DFT results

When CuInSiS$_{4}$ (#82) is calculated with r²SCAN+rVV10, the ΔH$_{f}$ is -0.70 eV per atom.
We ran DFT-r2SCAN on GeO2 (P-31m) and found that its ΔH$_{f}$ is -1.69 eV per atom. In experiments on GeO2 (phase not stated), the formation enthalpy is -580 kJ/mol, or -2.004 eV/atom (298 K).
When CoRu6In (P4/mmm) is calculated with DFT-r2SCAN, the B$_{0}$ is 242 GPa.
We ran DFT-r2SCAN on Dy$_{3}$Hg$_{5}$Tl (#193) and found that its ρ is 12.97 g cm⁻³, its E$_{hull}$ (compound itself excluded from the hull) is 12 meV per atom and its N(E$_{F}$) is 0.48 per eV per atom.
We ran DFT-r2SCAN on Nb5C2 (C2/c) and found that its ρ is 7.83 g cm⁻³, its E$_{hull}$ (compound itself excluded from the hull) is 89 meV per atom, its cohesive energy of the solid is 7.19 eV per atom and its N(E$_{F}$) is 0.55 per eV per atom.
We ran DD-r²SCANH with spin-orbit coupling on Hg2MoO3(SeO3) (Pbcm) and found that its computed band-gap energy is 3.63 eV.
We ran DFT-r2SCAN on Bi$_{6}$RuO$_{12}$ (#2) and found that its Wulff shape flatness is 1.09, its surface area fraction of the dominant form on the equilibrium crystal shape is 23 % and its average surface energy γ$_{avg}$ of the Wulff particle is 0.352 J/m^2.
We ran r²SCAN+rVV10 on YZr$_{4}$N$_{6}$ (#63) and found that its net magnetization is 0.00 μ_B/atom.
We ran DFT-HSE06 on LiBaB$_{3}$S$_{6}$ (#9) and found that its computed band-gap energy is 3.84 eV.
We ran DFT-HSE06 on LuTa$_{7}$O$_{19}$ (#188) and found that its computed E$_{g}$ (direct) is 4.89 eV, its computed band gap in the presence of spin-orbit coupling is 4.67 eV, its ρ is 8.78 g cm⁻³ and its E$_{hull}$ (compound itself excluded from the hull) is 4 meV per atom.
When CsAgPSe$_{3}$ (#14) is calculated with r²SCAN+rVV10, the computed E$_{g}$ (direct) is 2.04 eV.
When F$_\text{i}$ in ordered Hf$_{0.2}$Zr$_{0.8}$C (#139) is calculated with DFT-r2SCAN, the total magnetic moment of the cell with one extra F atom relative to the pristine cell is 0.00 Bohr magnetons.
We ran DD-r²SCANH with spin-orbit coupling on PtGeSe (Pca21) and found that its minimum direct energy gap less the fundamental gap with the dielectric-dependent hybrid DD-r²SCANH is 0.53 eV.
When cadmium germanium nitride (#122) (ion: Cu, by: interstitial, directions: 1) is calculated with r²SCAN (on a learned potential's structures, which DFT didn't relax again where its forces were small, with any size correction from that potential's own relaxations), the copper interstitial migration energy along the most favorable pathway is 1.014 eV.
When lithium monouranate (#62) is calculated with DFT-r2SCAN, the ρ is 6.44 g cm⁻³, the E$_{hull}$ (compound itself excluded from the hull) is -48 meV per atom and the cohesive energy of the solid is 5.77 eV per atom.
When Ti$_{8}$CO$_{4}$ (#115) is calculated with r²SCAN+rVV10, the elongation of the crystal's equilibrium form is 1.03, the Wulff shape flatness is 1, the surface area fraction of the dominant form on the equilibrium crystal shape is 56.1 %, the average surface energy γ$_{avg}$ of the Wulff particle is 1.86 J/m^2, the energy of formation of a 5 nm nanocrystal is -1.742 eV per atom and the sphericity Ψ of the equilibrium particle shape is 0.86.